First-principles data

Q: What does r2SCAN meta-GGA give for K2AuBr2Cl2 (Cmmm) (-1% biaxial strain in the (001) plane)?
A: The density of states within about 0.2 eV of the Fermi energy is 0.443 states/eV per atom, the energy relative to the unstrained structure is 0.591 meV atom⁻¹ and the ⟨σ∥⟩ (tension positive) is -0.357 GPa.

Task: estimate the HSE06 hybrid DFT result for AgCuIn2 (No. 6).
Answer: density of states within about 0.2 eV of the Fermi energy 0.310 states/eV per atom

Task: estimate the DFT-LDA result for AgLa2 (No. 123).
Answer: density of states within about 0.2 eV of the Fermi energy 1.386 states/eV per atom

Q: What does rSCAN give for Al4Cu (No. 187)?
A: The density of states within about 0.2 eV of the Fermi energy is 0.389 states/eV per atom.

Q: What does DFT (PBEsol) give for Fe2InNi2 (No. 166)?
A: The density of states within about 0.2 eV of the Fermi energy is 1.069 states/eV per atom, the electron spin polarization in an energy window around EF is -60.20 %, the Hill shear modulus is 39.18 GPa, the Young's modulus (Voigt–Reuss–Hill average) is 109.1 GPa, the elastic stiffness c11 is 288.6 GPa and the elastic stiffness c12 is 133.7 GPa.

Q: What does r²SCAN+rVV10 give for Hg3MgNiRh (No. 12)?
A: The density of states within about 0.2 eV of the Fermi energy is 0.417 states/eV per atom.

Task: estimate the vdW-DF3-opt1 result for Ta2HfMoP4 (P3m1) (on the lattice of Ta2NbMoP4).
Answer: density of states within about 0.2 eV of the Fermi energy 0.277 states/eV per atom

Q: What does N12 give for CdSc2InN (P4/mmm)?
A: The density of states within about 0.2 eV of the Fermi energy is 0.432 states/eV per atom.

Q: What does LAK give for LaTa2Ru3 (P4/mmm)?
A: The density of states within about 0.2 eV of the Fermi energy is 0.640 states/eV per atom.

Q: What does mBEEF give for HfNiCuAl (F-43m)?
A: The density of states within about 0.2 eV of the Fermi energy is 0.412 states/eV per atom and the average band velocity magnitude at EF is 4.441 10⁵ m/s.

Q: What does DFT (PBEsol) give for Nb4Pt (No. 166)?
A: The density of states within about 0.2 eV of the Fermi energy is 1.042 states/eV per atom, the Hill shear modulus is 69.86 GPa, the Young's modulus (Voigt–Reuss–Hill average) is 188.5 GPa, the elastic stiffness c11 is 296.8 GPa, the elastic stiffness c12 is 175.3 GPa and the elastic stiffness c13 is 149.3 GPa.

Task: estimate the LAK result for A15 IrV3 ([001]–[110] shear strain: +1.5%).
Answer: density of states within about 0.2 eV of the Fermi energy 0.444 states/eV per atom